Simulation summary

We ran G₀W₀@HSE06 with spin-orbit coupling on Bi2SnTe4 (No. 166) and found that its signed inversion gap at the G0W0 level (negative when bands are inverted) is -0.12 eV, its G0W0 class margin is 0.12 eV and its lasting inversion energy from one-shot GW is -0.12 eV.
When β-MgMoO4 (C2/m) is calculated with r²SCAN, the net magnetization is 0.00 Bohr magnetons per atom.
We ran r2SCAN+rVV10 on Ag5SbPON (No. 1) and found that its formation enthalpy is -0.36 eV per atom.
When ScHSe (No. 187) is calculated with r2SCAN+rVV10, the incompressibility is 101 GPa.
When V3WFe8Ga4 (Pm-3m) (double counting: fixed, bands: pbesol, kelvin: 600) is calculated with PBEsol+DMFT at 600 K with a fixed double counting, the relative DMFT spectral weight of the magnetic ions at the poorer gap edge (taken as 0 for no gap or a gap set by a wide band) is 0.00 % and the average long-lived magnetic moment of the Fe atoms from DMFT is 0.38 μB.
When LaScHfO5 (No. 14) is calculated with r²SCAN, the cell volume per atom is 12.4 Å³ per atom.
We ran r²SCAN on Mn2Au (No. 139) and found that its shear modulus G is 55 GPa and its modulus of elasticity in tension is 141 GPa.
When Ni3RuSb3 (No. 11) is calculated with r2SCAN+rVV10, the formation enthalpy is -0.19 eV per atom.
When HfAl2Ge (No. 139) (spin polarization neglected) is calculated with r²SCAN, the calculated density is 7.50 g/cm³, the E_coh per atom is 4.74 eV per atom and the D(EF) is 0.356 per eV per atom.
We ran r²SCAN on Zn5Fe5GaGeS16 (No. 1) and found that its max. atomic moment is 3.73 μB and its magnetization is 0.49 T.
We ran r2SCAN+rVV10 on HfFe3Ag2As4 (Pm) and found that its formation enthalpy is -0.24 eV per atom.
When Fe12Pd4N3 (No. 229) is calculated with r²SCAN, the net magnetization is 1.85 Bohr magnetons per atom.
When Zr2Ti6Mn6Fe9Be (No. 166) is calculated with r²SCAN, the max. atomic moment is 2.76 μB, the magnetization is 0.89 T and the magnitude of the spin polarisation P at the Fermi energy is 10 %.
We ran r²SCAN on Hf7Si (No. 11) and found that its formation enthalpy is -0.24 eV per atom.
We ran HSE on Ba2Co3O6(O2) (No. 121) and found that its formation enthalpy is -1.66 eV per atom.
We ran r2SCAN+U on the (001) surface of LiCr2Re2F15 (C2/c) and found that its surface energy per unit area is 0.57 J/m².
When BaVO3 (No. 221) (double counting: following, bands: r2scan, kelvin: 600) is calculated with r2SCAN+DMFT at 600 K, the relative DMFT spectral weight of the magnetic ions at the poorer gap edge (taken as 0 for no gap or a gap set by a wide band) is 0.00 %.
We ran r²SCAN on Mg2Ga2O3 (No. 6) and found that its cell volume per atom is 11.4 Å³ per atom.
We ran LDA on CdGa6GeAs8 (No. 216) and found that its net magnetization is 0.00 Bohr magnetons per atom.
We ran r²SCAN on CoSc2S4 (Fd-3m) and found that its average voltage vs. Li down to 0.05 V is 0.84 V, its capacity for lithium uptake on discharge to 0.05 V is 774 mAh/g and its ΔV/V (Li half-cell, discharged to 0.05 V) is 68 %.
We ran r2SCAN+rVV10 on Ca7Pm5Tl2Sn2N4 (No. 10) and found that its shear modulus G is 50.8 GPa and its modulus of elasticity in tension is 122 GPa.
When Y2Mg4C3Se (P21/m) is calculated with r²SCAN, the calculated density is 3.37 g/cm³, the energy relative to the most stable decomposition products is 75 meV atom⁻¹, the E_coh per atom is 4.54 eV per atom and the D(EF) is 0.27 per eV per atom.
We ran r²SCAN on Al3Si (Pmma) and found that its calculated density is 2.66 g/cm³, its energy relative to the most stable decomposition products is 26 meV atom⁻¹, its E_coh per atom is 3.83 eV per atom and its D(EF) is 0.27 per eV per atom.
When TiTa2Cr6 (No. 141) is calculated with r²SCAN, the calculated energy band gap is 0.00 eV.